| formula | space group | system | method | remark | result |
|---|---|---|---|---|---|
| BN | F-43m | In migration by the interstitial mechanism, path: the lowest for long-range travel, charge +1 | DFT-r2SCAN | not checked against measurements | diffusion barrier at -1.5% volume change under isotropic (hydrostatic) strain 6.399 eV; diffusion barrier at +1.5% volume change under isotropic (hydrostatic) strain 6.346 eV; activation energy for migration in the most favorable orientation, (001) biaxial strain of -2% 6.868 eV; activation energy for migration in the most favorable orientation, (001) biaxial strain of +2% 6.470 eV; E$_{m}$ under [110] uniaxial stress at -1% strain (most favourable orientation) 6.291 eV; E$_{m}$ under [110] uniaxial stress at +1% strain (most favourable orientation) 6.342 eV |
| hydroxylated α-Al$_{2}$O$_{3}$(0001) slab bearing 15.3 bridging OH per square nanometer of surface | - | band of the O-H stretch of hydrogen-bonded OH bonded to two Al and Hf (2 modes per cell) at the reacting site before the step O-H* + O-Hf(OH)3* → (O)2Hf(OH)2* + H2O (earlier: HfCl4 binds at O-H and loses Cl as HCl, then H2O replaces the grafted group's Cl with OH, releasing HCl (three times)), 1.4 nm² surface cell | r²SCAN+rVV10 | not checked against measurements | absolute IR intensity A per cell (E-field perpendicular to the surface) 2.8 km/mol |
| HfSiO4 | I41/amd | P on Si's site next to P on Si's site, charge +1, spin 1/2, about C1 symmetry, nucleus: Hf with 8 O at 2.10 to 2.37 Å, 3.52 Å from the atom with the most spin | r²SCAN on HSE06 geometries | this charge is never the stable one; the isotropic part lacks core polarization | ¹⁷⁷Hf Fermi contact hyperfine interaction -8.58 MHz; dipolar ¹⁷⁷Hf hyperfine coupling constant T (A∥ = a$_{iso}$ + 2T) 0.42 MHz |
| non-polar orthorhombic (Pbcn) Hf0.5Zr0.5O2 with N on 3.12% of the anion sites and F on 3.12% of the anion sites | - | no applied stress, one SQS realization with cell contents Hf$_{16}$Zr$_{16}$O$_{60}$N$_{2}$F$_{2}$ | r²SCAN+rVV10 | - | cell volume normalized per cation site 36.60 Å³ |
| non-crystalline In-Ga oxide of metal composition In:Ga = 2:1 | - | Ga atom (bonded to 4 O; 3.03 Å from the defect) at interstitial H (charge -1; as a hydroxyl; nearest metals Ga at 2.6 Å, In at 2.7 Å, In at 2.7 Å, In at 2.8 Å and Ga at 3.0 Å) | LAK on r²SCAN geometries | such values missed their lab check; a learned potential made the glass; it may ionize in a larger cell; metals trap two of the electrons, and in HSE06 such forms are almost never as stable as charge +1; the sign means little, as η is near 1 | ⁷¹Ga QCC (C_Q) -9.3 MHz |
| ordered In$_{0.25}$Al$_{0.75}$P | #215 | Ni incorporated on the Al sublattice, alloy with ordered site occupancies | DFT-r2SCAN | - | number of unpaired electrons in the +2 charge state 1; number of unpaired electrons in the 0 charge state 3; number of unpaired electrons in the -1 charge state 2; number of unpaired electrons in the -2 charge state 1; m$_{loc}$(Ni), q = +2, PAW-sphere projection 0.40 μB; m$_{loc}$(Ni), q = 0, PAW-sphere projection 1.33 μB |
| Ru diffusing along the Rh(111)/TiN(111) CSL interface (Ti termination) | - | periodic interface cell with 16:13 surface cells, 13.9° between the lattices, TiN strain -0.4% × -0.4% | DFT-PBEsol | the same calculation in r2SCAN missed its lab check; an idealized interface; metastable, as the host can rebuild around the defect | activation energy for diffusion along [$\bar{1}$01] (including any defect formation energy) 3.93 eV; activation energy for diffusion along [1$\bar{2}$1] (including any defect formation energy) 3.93 eV |
| amorphous phase of In-Ga-Zn-O with 2:3:1 cation stoichiometry | - | O atom (bonded to 3 Ga; 3.36 Å from the defect) at an O vacancy holding one H (charge -1; as H on metal; the missing O was bonded to 2 In and 2 Ga; nearest metals In at 1.6 Å, In at 2.1 Å, Ga at 2.2 Å, Ga at 2.3 Å and Zn at 3.4 Å) | DFT-r2SCAN | such values missed their lab check; a learned potential made the glass; metals trap two of the electrons, and in HSE06 such forms are almost never as stable as charge +1 | C_Q (e²qQ/h) of ¹⁷O 3.79 MHz; EFG asymmetry parameter η 0.85 |
| α-cristobalite SiO2(101) with 4.9 single silanols per nm² | - | reaction O-GaMe2* + iPrOH → O-GaMe(OiPr)* + CH4 (co-reactant's ligand exchange; following O-H* + GaMe3 → O-GaMe2* + CH4; the grafted Ga is bonded to one O and one OH of the surface), 1.63 nm² cell | HSE06-D3(BJ)//r²SCAN+rVV10 | r2SCAN+rVV10 missed its lab check on barriers | activation energy E$_{a}$ measured from the adsorbed state 1.26 eV; barrier height measured from the separated reactants 0.24 eV; reverse barrier from the adsorbed products 1.14 eV |
| amorphous In-Zn oxide (In:Zn = 1:5) | - | O atom (bonded to 4 Zn; 3.78 Å from the defect) at interstitial H (charge +1; as a hydroxyl; nearest metals Zn at 2.2 Å, Zn at 2.4 Å, Zn at 2.5 Å, Zn at 2.6 Å and Zn at 3.0 Å) | LAK on r²SCAN geometries | such values missed their lab check; a learned potential made the glass; includes a lasting rearrangement of the glass | C_Q (e²qQ/h) of ¹⁷O 0.80 MHz |
| thermal ALD of TiSi$_{2}$ onto the (131) surface of C54 TiSi$_{2}$ (a < b < c axis convention), Si/Ti-terminated, from Ti[CH$_{3}$CH(CH$_{3}$)O]4 and then Si$_{2}$H$_{6}$ | - | doses: 10 Pa for 2 s then 100 Pa for 10 s, with 5 s purges | a mean-field microkinetic model on RPBE//rev-vdW-DF2 (worse than guessing on published processes) | this model missed its lab check; growth from the precursor alone may be false; the model has no sink for the precursor's carbon, so any that stays limits growth; saturation is unsure, as dense layers rebuild the surface; no growth of TiSi2, with solid SiC favoured; that may be false, as this functional puts deposition too far uphill | net growth per cycle (GPC) of Si at 100 °C 0.00 atoms/nm²; net growth per cycle (GPC) of Ti at 100 °C 0.00 atoms/nm²; net growth per cycle (GPC) of Si at 200 °C 0.10 atoms/nm²; net growth per cycle (GPC) of Ti at 200 °C 0.051 atoms/nm² |
| α-AlF$_{3}$(11$\bar{2}$0) slab | - | ligand transfer F* + AlCl(CH3)2 → CH3* + AlFCl(CH3), which hands CH3 to a top Al atom (originally bonded to 5 F), 1.39 nm² supercell | r²SCAN+rVV10 | this method missed its lab check on barriers; a higher saddle may lie on the way; a lower path may exist | E$_{a}$ from the adsorbed state 0.44 eV; E$_{TS}$ − E$_{separated}$ reactants -1.96 eV; reverse barrier from the adsorbed products 0.65 eV |
| GeH$_{4}$ on the clean rutile TiO$_{2}$(110) surface | - | molecular adsorption, coverage 0.87 nm⁻² | r²SCAN+rVV10 | at best metastable, as a reacted form is lower in r2SCAN+rVV10 | surface deformation energy 0.03 eV; adsorbate strain energy (distortion/interaction analysis) 0.01 eV; interaction energy between the distorted adsorbate and distorted surface -0.52 eV; non-local van der Waals contribution to the adsorption energy -0.22 eV; ΔZPVE upon adsorption 0.05 eV; top harmonic vibrational wavenumber of the adsorbate 2216 cm⁻¹ |
| gaseous Ir(OMe) | - | name: methoxoiridium | G0W0@ωB97X-D3(BJ)//ωB97X-D3(BJ) | not checked against measurements | E$_{B}$ of occupied level 7 (numbered from the HOMO, degenerate levels grouped) 10.2 eV; E$_{B}$ of occupied level 8 (numbered from the HOMO, degenerate levels grouped) 10.8 eV; E$_{B}$ of occupied level 9 (numbered from the HOMO, degenerate levels grouped) 11.8 eV; E$_{B}$ of occupied level 10 (numbered from the HOMO, degenerate levels grouped) 12.1 eV; E$_{B}$ of occupied level 11 (numbered from the HOMO, degenerate levels grouped) 12.2 eV; E$_{B}$ of occupied level 12 (numbered from the HOMO, degenerate levels grouped) 15.2 eV |
| zinc-blende AlP | - | Pd in an interstitial position | DD-RSH-CAM | a lower state may be missing; a charge may not be stable; this method missed its lab check on levels | emission bandwidth at room temperature for electron capture by a center of charge +1 0.28 eV |
| reaction Mo(CH2CHCH2)Cp(CO)2* → Mo(cyclo[CCHCHCHCH])(CH2CHCH2)(CO)2* + H* on Mo(110) precovered with 4.6 O per nm² | - | supercell area of 1.75 nm² | r²SCAN+rVV10//rev-vdW-DF2 | the same calculation in rev-vdW-DF2 missed its lab check on clean surfaces' barriers; the barrier may be too high, as the path starts above the reactants' lowest state | activation barrier relative to the adsorbed reactant 1.55 eV; TS energy shift, covered minus clean surface, gas-referenced 0.79 eV |